r2SCAN+rVV10 predicts that C14H8Se2 (P21/c) (+2% biaxial strain in the (100) plane) has a theoretical band-gap energy of 2.58 eV.
HSE06 hybrid DFT predicts that monoclinic AlNbO4 (C2/m) (+1.5% uniaxial strain along [010]) has a theoretical band-gap energy of 5.17 eV.